{"formula": "CFO on the (211) surface of rhodium", "xc": "rev-vdW-DF2", "net Bader charge on the adsorbate [e]": -0.39, "work function change on adsorption (one adsorbate per 1.07 nm²) [eV]": 0.39, "highest harmonic wavenumber of the adsorbate [cm-1]": 1446}
{"formula": "a-Al2O3 (7.2 OH/nm²)", "case": "MoO2Cl2 adsorbed on a full inhibitor layer of bis(dimethylamino)dimethylsilane (bound by SiMe2(NMe2)2 + H* → SiC4H12N* + C2H7N; 1.8 per nm²), surface cell area 1.11 nm²", "xc": "transition-state theory on HSE06-D3(BJ)//r²SCAN+rVV10", "remark": "not checked against measurements; one patch of a glass that a learned potential made; the slab has a lower form; with estimated vibrations", "Arrhenius activation energy of molecular desorption (400 °C) [eV]": 1.64, "log10 of the rate constant of molecular desorption in s⁻¹ (250 °C)": 1.9, "log10 of the rate constant of molecular desorption in s⁻¹ (400 °C)": 5.5, "log10 of the rate constant of molecular desorption in s⁻¹ (550 °C)": 7.7}
{"formula": "electron-induced heterolysis Si(SH)3 → Si(SH)2⁺ + SH⁻ in the gas phase", "xc": "B2GP-PLYP-D3(BJ)//ωB97X-D3(BJ)", "remark": "not checked against measurements", "thermochemical threshold energy at 0 K [eV]": 8.36}
{"formula": "clean Si0.25Ge0.75(001)-2×1", "case": "band of the Si-H stretch of SiH bonded to two Ge and Si (one mode per cell) at the reacting site after the step SiH2Cl2(g) → SiHCl2* + H* (at the two atoms of one dimer (bare Si and bare Si)), 2.5 nm² surface cell", "xc": "r²SCAN+rVV10", "remark": "the product may have lower forms", "harmonic wavenumber [cm-1]": 2158, "anharmonic wavenumber (Morse estimate) [cm-1]": 2078, "harmonic wavenumber with D in place of H [cm-1]": 1553}
{"formula": "gaseous WOBr", "case": "name: bromooxotungsten", "xc": "ωB97M-V//ωB97X-D3(BJ)", "W 6s share of the orbital emptied by vertical ionization [%]": 40, "W 5d share of the orbital emptied by vertical ionization [%]": 36, "O 2p share of the orbital emptied by vertical ionization [%]": 10, "Br 4p share of the orbital emptied by vertical ionization [%]": 7, "share of the orbital emptied by vertical ionization that lies outside the free atoms' occupied shells [%]": 6, "root-mean-square radius of the orbital emptied by vertical ionization [Å]": 1.6}
{"formula": "Lu2Cu2In", "sg": "P4/mbm", "case": "r2SCAN-relaxed structure", "xc": "r2SCAN meta-GGA", "ballistic conductance per area (across the (001) plane) [×10¹⁵ S/m²]": 0.742, "ballistic conductance per area (across the (100) plane) [×10¹⁵ S/m²]": 0.461, "ballistic conductance per area (across the (110) plane) [×10¹⁵ S/m²]": 0.441, "ballistic conductance per area (across the (101) plane) [×10¹⁵ S/m²]": 0.744, "ballistic conductance per area (across the (111) plane) [×10¹⁵ S/m²]": 0.726}
{"formula": "the gas-phase ligand exchange ZrF4 + BH3 → ZrHF3 + BH2F", "xc": "PW6B95-D3(BJ)//ωB97X-D3(BJ)", "remark": "not checked against measurements", "reaction enthalpy at 298 K [kJ/mol]": 66.6}
{"formula": "HF2⁻ attack on a Si(OH)3-OSi(OH)3 cluster representing SiO2 with Si–O bond rupture in aqueous medium", "case": "1 further explicit water, etchant at 1 mol/L, associative path", "xc": "ωB97M-V/C-PCM//B3LYP-D4", "remark": "this method missed its lab check; the change with temperature is unreliable; with so few waters the separated reactants lie too high, so the etchant seems too reactive", "log10 of the Eyring rate per bond in s⁻¹ (80 °C, 1 mol/L of etchant)": 7.1}
{"formula": "low-density a-InGaZnO4 model with ρ = 4.75 g·cm⁻³", "case": "O atom (neighbours Ga at 1.84 Å (which has 4 O), Zn at 1.88 Å (3 O), Ga at 1.98 Å (3 O); 3.1 Å from the defect) at an O vacancy (charge 0; the missing O was bonded to 1 Ga and 2 Zn; nearest metals Ga at 1.5 Å, Zn at 1.7 Å, Zn at 2.8 Å, In at 3.1 Å and Ga at 3.6 Å)", "xc": "r²SCAN ΔSCF", "remark": "not checked against measurements; a learned potential made the glass", "core-level O 1s binding-energy shift (relative to its element's mean in the defect-free film) [eV]": 0.66}
{"formula": "single gas-phase pair of neutral Na and Pb atoms", "case": "lowest-lying state found, taken as positive with the positive pole at Pb", "xc": "scalar-relativistic r²SCAN", "dipole moment (0.6 Å apart) [D]": 2.12, "dipole moment (0.7 Å apart) [D]": 2.27, "dipole moment (0.8 Å apart) [D]": -0.48, "dipole moment (0.9 Å apart) [D]": -2.79, "dipole moment (1 Å apart) [D]": -4.05, "dipole moment (1.1 Å apart) [D]": -0.62}
{"formula": "Si-Si bond cleavage in SiH(SiH3)2-SiH3 (a cluster model of silicon) by NH2O⁻ in aqueous solution", "case": "3 additional explicit water molecules, 1 M etchant, associative mechanism", "xc": "LC-ωPBE-D3(BJ)/SMD//B3LYP-D4", "remark": "this method missed its lab check", "Gibbs energy of the reactant complex relative to the separated reactants (25 °C) [kJ/mol]": 28.5, "Gibbs energy of the first transition state relative to the separated reactants (Si-O forms, 25 °C) [kJ/mol]": 34.8, "Gibbs energy of the first intermediate relative to the separated reactants (adduct, 25 °C) [kJ/mol]": 20.2, "Gibbs energy of the second intermediate relative to the separated reactants (with the bond broken and a new group on the center, 25 °C) [kJ/mol]": 66.5, "Gibbs energy of the third transition state relative to the separated reactants (Si-O forms and H transfer, 25 °C) [kJ/mol]": 84.9, "Gibbs energy of the product complex relative to the separated reactants (25 °C) [kJ/mol]": -37.1}
{"formula": "bare TiN(100)", "case": "ordered monolayer of the phosphonic acid C4H11O3P (R-PO(OH)2 → RPO3H* + ½ H2, R = butyl), 4.48 molecules per nm², 2 per cell", "xc": "BEEF-vdW on rev-vdW-DF2 geometries", "remark": "this kind of calculation missed its lab check; such changes were mostly too negative", "change in work function on coating [eV]": 0.51}
{"formula": "gas-phase reaction Mo(OMe)5 → Mo(OMe)4 + OMe", "xc": "a collision-limit estimate on ωB97M-V//PBE0-D3(BJ)", "remark": "not checked against measurements; a ground state's spin is unsure", "log10 of an upper bound on the high-pressure rate constant in s⁻¹ (200 °C)": -13.6, "log10 of an upper bound on the high-pressure rate constant in s⁻¹ (300 °C)": -8.1, "log10 of an upper bound on the high-pressure rate constant in s⁻¹ (400 °C)": -4.3}
{"formula": "clean TiN(100) vs. a-SiO2 with 4.1 OH/nm²", "case": "initial uptake of bis(tert-butylimido)bis(dimethylamido)molybdenum after the inhibitor acetic acid (100 Pa; a full layer wherever it stays), precursor supplied at 10 Pa", "xc": "transition-state theory on rev-vdW-DF2//r²SCAN+rVV10 (no better than guessing on published processes)", "remark": "this method missed its lab check on sticking probabilities; first steps on ideal surfaces, not a film's selectivity; one patch of a glass that a learned potential made; the limits are for a further step that takes 1 s or no time; the slab has a lower form; this approach missed its lab check on selectivity; uptake on SiO2 is rough; uptake on TiN(100) is rough", "lower limit of log10 of the uptake rate on TiN(100) over that on SiO2 (150 °C)": -44.8, "upper limit of log10 of the uptake rate on TiN(100) over that on SiO2 (150 °C)": -39.7}
{"formula": "C2H2_ads → CHC_ads + H_ads on silicon-terminated tetragonal MoSi2(112)", "xc": "r²SCAN+rVV10//rev-vdW-DF2", "remark": "the same calculation in rev-vdW-DF2 missed its lab check", "activation barrier from the adsorbed reactant [eV]": 1.05, "energy of the transition state relative to the gas-phase reactant [eV]": -1.54}
{"formula": "Si at the Σ5 (210)[001] symmetric tilt grain boundary in bcc Mo", "case": "substituting on the most compressed Mo site, one solute atom per 0.89 nm²", "xc": "r2SCAN meta-GGA", "remark": "this method missed its lab check", "segregation energy from a substitutional site in bulk Mo (negative if bound) [eV]": -0.51}
{"formula": "a-SiO2 (4.1 OH/nm²)", "case": "(1,3-cyclohexadiene)(p-cymene)ruthenium adsorbed on a full inhibitor layer of (dimethylamino)trimethylsilane (bound by SiMe3(NMe2) + H* → SiC3H9* + C2H7N; 2.8 per nm²), less one molecule per cell,, surface cell area 1.45 nm²", "xc": "ωB97M-V//r²SCAN+rVV10", "remark": "not checked against measurements; one patch of a glass that a learned potential made; the slab has a lower form", "molecular adsorption energy (negative if bound) [eV]": -1.06}
{"formula": "β-Si3N4 (0001) facet functionalized with NH2 at 6.0/nm² and NH at 6.0/nm²", "case": "N atom (in C6H16HfN2; bonded to 2 C and Hf; one of 2 alike) of the adsorbed product of the step N-H* + N-Hf(NEtMe)3* → (N)2Hf(NEtMe)2* + HNEtMe (earlier: Hf(NEtMe)4 binds at N-H and loses NEtMe as HNEtMe), adsorbed at a surface density of 0.67 × 10¹⁴ per cm²", "xc": "r²SCAN on r²SCAN+rVV10 geometries", "remark": "the product may have lower forms", "Bader charge of N (ground state) [e]": -1.29, "Bader charge of N (with the core hole, counting its charge) [e]": -1.20, "adsorbate's gain of Bader electrons with the core hole (which overstates the charge transfer)": 0.19, "range of the initial-state N 1s shifts over the like atoms (highest less lowest) [eV]": 0.19}
{"formula": "bulk solid phase of HfF4", "sg": "C2/c", "case": "etch reaction HfF4(s) + 2 CF3COOH(g) → HfF2(CF3COO)2(g) + 2 HF(g)", "xc": "HSE06-D3(BJ)//r²SCAN+rVV10", "remark": "only r2SCAN+rVV10 has a lab check's verdict", "overall reaction energy per atom removed [eV]": 2.79}
{"formula": "Ni(acac) adsorbed on Si-terminated NiSi2(111)", "case": "acac: acetylacetonate", "xc": "rev-vdW-DF2", "longest C-O bond length within the adsorbate [Å]": 1.44}
{"formula": "Pt5SnP", "sg": "P4/mmm", "case": "r2SCAN-relaxed structure", "xc": "LAK + Boltzmann transport with a constant mean free path", "remark": "the same calculation in r2SCAN missed its lab check; the lattice has imaginary phonons at 295 K in one or more functionals; a component's sign depends on the scattering that is assumed", "ordinary weak-field Hall coefficient at 295 K (negative if electron-like) (field along a) [×10⁻¹⁰ m³/C]": -2.42, "ordinary weak-field Hall coefficient at 295 K (negative if electron-like) (field along c) [×10⁻¹⁰ m³/C]": -3.64, "ordinary weak-field Hall coefficient at 295 K (negative if electron-like) (averaged over directions) [×10⁻¹⁰ m³/C]": -2.83}
{"formula": "amorphous indium gallium zinc oxide with an atomic ratio of In:Ga:Zn = 2:1:1", "case": "O atom (bonded to 2 In and 1 Ga at 1.86 to 2.14 Å), undefected host, quenched structure no. 4", "xc": "r2SCAN meta-GGA", "remark": "such values missed their lab check; a learned potential made the glass", "quadrupole coupling C_Q of ¹⁷O [MHz]": 5.54, "field-gradient asymmetry η": 0.17}
{"formula": "amorphous indium-zinc oxide (1:2 In:Zn)", "case": "O atom (bonded to 4 Zn; 3.04 Å from the defect) at interstitial H (charge -1; as a hydroxyl; nearest metals Zn at 2.3 Å, Zn at 2.4 Å, Zn at 2.5 Å, In at 2.8 Å and Zn at 3.0 Å)", "xc": "HSE06 on r²SCAN geometries", "remark": "such values missed their lab check; a learned potential made the glass; metals trap two of the electrons, and in HSE06 such forms are almost never as stable as charge +1", "quadrupole coupling C_Q of ¹⁷O [MHz]": 2.40}
{"formula": "a 5-atom Au cluster on monolayer WS2", "case": "lowest form found, unreacted with the surface", "xc": "r²SCAN+rVV10", "remark": "this method missed its lab check", "binding energy per atom against isolated adatoms (positive if bound) [eV]": 1.34, "energy to detach one atom as an isolated adatom [eV]": 1.41, "energy per atom relative to the bulk metal [eV]": 1.51, "binding energy per atom against free atoms (positive if bound) [eV]": 2.31, "energy to split into adsorbed clusters of 3 and 2 atoms [eV]": 1.52}